[B2GP-PLYP-D3(BJ)//ωB97X-D3(BJ)] gas-phase DEA channel Mg(OH)2 + e⁻ → Mg(OH)⁻ + OH (remark: not checked against measurements): 0 K thermochemical threshold energy = 3.58 eV
[DD-r2SCAN] monoclinic gallium oxide, N-for-O substitution, 3-fold Ga-coordinated O site, mean distance 1.87 Å, total magnetic moment 1 μB for q = 0 and 0 μB for q = -1, metastable configuration for q = -1: E(0/-) - E_VBM = 3.84 eV, E_CBM - E(0/-) = 1.70 eV; vs experimental value: Ga2O3 (β, C2/m): defect level above the valence band = 0.165 eV (film, for N, acceptor)
[r2SCAN+rVV10 on rescaled rev-vdW-DF2 geometries] Ge in place of one Mo atom 3.1 Å below the Si-terminated tetragonal MoSi2(112) surface (remark: the same calculation in rev-vdW-DF2 missed its lab check on pure metals): formation energy of substitutional Ge on the Mo site (referenced to the elemental solids) = 4.39 eV, energy of segregation from the corresponding site 5.0 Å deep to this site (negative if favorable) = -0.67 eV
[r²SCAN] amorphous In-Ga-Zn oxide (In:Ga:Zn = 3:1:2), O atom (bonded to 2 In, 1 Ga and 1 Zn; 2.92 Å from the defect) at interstitial H (charge -1; as a hydroxyl; nearest metals In at 2.7 Å, In at 2.8 Å, In at 2.8 Å, Ga at 2.9 Å and Zn at 3.3 Å) (remark: such values missed their lab check; a learned potential made the glass; it may ionize in a larger cell; metals trap two of the electrons, and in HSE06 such forms are almost never as stable as charge +1): nuclear quadrupole coupling constant C_Q of ¹⁷O = -2.47 MHz, EFG asymmetry parameter η = 0.38
[r²SCAN] an O vacancy with added NH near the interface of amorphous Al2O3 on amorphous InGaZnO4, 0.2 Å into the amorphous InGaZnO4 from interface 1 (remark: one site in one model; the passivant doesn't stay bonded at the defect; this method missed its lab check): O-H bond length, charge state +3 = 0.968 Å, harmonic O-H stretch wavenumber, charge state +3 = 3685 1/cm, anharmonic O–H stretching frequency, charge state +3 = 3495 1/cm, harmonic ω(O-D) at charge state +3 = 2683 1/cm, anharmonically corrected O-D stretch wavenumber for charge state +3 = 2581 1/cm
[rev-vdW-DF2] the reaction CF2* → CF* + F* on Ru(0001) (remark: not checked against measurements): ΔE_rxn (species adsorbed separately) = -1.30 eV
[PBEsol] t-phase HfO2 (space group P42/nmc) with 6.25 cation% Ce, lattice-matched to the polar phase's (111) plane under +3% biaxial strain, own minimum-energy orientation, cation disorder from a single Hf30Ce2O64 SQS (remark: not checked against measurements; the tetragonal cell is distorted, and is tetragonal only on average): average high-frequency dielectric constant ε_∞ = 5.30
[r2SCAN+rVV10] monoclinic (P21/c) ZrO2 with Ce on 6.25% of the cation sites, clamped to the polar phase's (001) plane at +2% biaxial strain, in its own lowest orientation, one quasi-random Zr30Ce2O64 cell (remark: not checked against measurements): ⟨ε^S⟩, static relative permittivity = 20.4, static permittivity normal to the film at fixed strain, with its long axis in the film's plane and its twofold axis in the film's plane = 23.0, average high-frequency dielectric constant ε_∞ = 4.96, lowest eigenvalue of the clamped static dielectric tensor = 17.4, intermediate principal value of the clamped static dielectric tensor = 20.8, ε_max^S (static, largest principal value) = 23.0